Simulation summary

SCAN run on CsVBr3 [P63/mmc], (11-20) surface, 7.5 Å film (remark: not the ground state) finished: electron affinity (EA) = 2.13 eV
DFT (PBE) run on diniobium pentoxide [Pmmn], (010) face, 19.5 Å film finished: electron affinity (EA) = 4.54 eV [expt.: Nb2O5 (phase not stated): electron affinity = 4.33 eV]